Simulation summary

According to r²SCAN, Ca3O8V2 (space group C2/m) (-2.25% uniaxial strain along [010]) has a longest distance from V to its first shell of neighbours of 1.735 Å and a mean transverse strain of 0.624 %.
According to r²SCAN, Si4Ti3V2 (space group P21/c) (+0.75% biaxial strain in the (001) plane) has a longest distance from V to its first shell of neighbours of 2.699 Å and a strain normal to the (001) plane of -0.346 %.
At the r²SCAN level, V3CP (space group Cmcm) (-0.5% biaxial strain in the (001) plane) shows a longest distance from V to its first shell of neighbours of 2.063 Å and a strain normal to the (001) plane of 0.386 %.
At the r2SCAN+D3(BJ) level, PtV2S6 (space group C2/m) (+2% uniaxial strain along [010]) shows a longest distance from V to its first shell of neighbours of 2.471 Å and a mean transverse strain of -0.342 %.
At the PBEsol level, LaO6V2 (space group C2/m) (-1.5% biaxial strain in the (010) plane) shows a longest distance from V to its first shell of neighbours of 1.964 Å and a strain normal to the (010) plane of 0.459 %.
According to r²SCAN, alpha-O7V2Zn2 (at 3 GPa) has a longest distance from V to its first shell of neighbours of 1.760 Å and a change in volume of -5.617 %.
According to r2SCAN+D3(BJ), VTe3 (space group Cmcm) has a longest distance from V to its first shell of neighbours of 2.918 Å.
At the r²SCAN level, Ru2Si4Ti3V (space group Amm2) (-1.5% uniaxial strain along [010]) shows a longest distance from V to its first shell of neighbours of 3.212 Å and a mean transverse strain of 0.437 %.
According to r²SCAN, V3PdCu (space group I4mm) (+3% biaxial strain in the (001) plane) (remark: doubtful: two programs disagree under PBEsol) has a longest distance from V to its first shell of neighbours of 3.113 Å.
According to r²SCAN, Si4TiV (space group F222) (-1.5% biaxial strain in the (001) plane) has a longest distance from V to its first shell of neighbours of 2.691 Å and a strain normal to the (001) plane of 0.492 %.
According to r²SCAN, FeV6W (space group Amm2) has a longest distance from V to its first shell of neighbours of 3.032 Å.
At the r²SCAN level, GeV5 (space group Cmmm) (+0.75% biaxial strain in the (100) plane) shows a longest distance from V to its first shell of neighbours of 3.170 Å and a strain normal to the (100) plane of -0.845 %.
At the r²SCAN level, Al6TaV (space group Cmmm) (+2% biaxial strain in the (010) plane) shows a longest distance from V to its first shell of neighbours of 2.867 Å and a strain normal to the (010) plane of -0.491 %.
According to r²SCAN, B6V5 (space group Cmmm) (+1.2% biaxial strain in the (001) plane) has a longest distance from V to its first shell of neighbours of 2.357 Å and a strain normal to the (001) plane of -0.634 %.
At the r²SCAN level, alpha-CV2 (+1% uniaxial strain along [100]) shows a longest distance from V to its first shell of neighbours of 2.038 Å and a mean transverse strain of -0.270 %.
According to r²SCAN, HfO8Ti2V (space group C222) (+1.6% biaxial strain in the (100) plane) has a longest distance from V to its first shell of neighbours of 1.982 Å and a strain normal to the (100) plane of -1.828 %.
At the PBEsol level, PrVOSe2 (space group C2/m) (-0.5% biaxial strain in the (001) plane) shows a longest distance from V to its first shell of neighbours of 2.537 Å and a strain normal to the (001) plane of 0.367 %.
According to r²SCAN, P4V (space group C2/c) (+0.5% biaxial strain in the (100) plane) has a longest distance from V to its first shell of neighbours of 2.429 Å and a strain normal to the (100) plane of -0.233 %.
According to r²SCAN, V2Au (space group C2/m) (-0.5% biaxial strain in the (100) plane) has a longest distance from V to its first shell of neighbours of 3.196 Å and a strain normal to the (100) plane of 0.580 %.
At the r²SCAN level, V6MnCo (space group Cmmm) (at 10 GPa) shows a longest distance from V to its first shell of neighbours of 2.918 Å and a change in volume of -4.049 %.
At the r²SCAN level, NiRu7Si6V2 (space group Fmm2) (-0.75% biaxial strain in the (001) plane) shows a longest distance from V to its first shell of neighbours of 3.031 Å and a strain normal to the (001) plane of 0.705 %.
At the rVV10 level, Hf2S5SeV (space group Cm) (at 2 GPa) shows a longest distance from V to its first shell of neighbours of 2.503 Å and a change in volume of -4.783 %.
According to r²SCAN, FeV15 (space group Cmmm) (at 16 GPa) has a longest distance from V to its first shell of neighbours of 2.938 Å and a change in volume of -6.720 %.
At the r²SCAN level, Hf2Si4TaV (space group Pmmm) (at 12 GPa) shows a longest distance from V to its first shell of neighbours of 2.490 Å and a change in volume of -6.924 %.